{"compound": "GeMoO4", "space_group": "I41md", "method": "DFT-r2SCAN", "magnetic moment [μ_B/atom]": 0.33}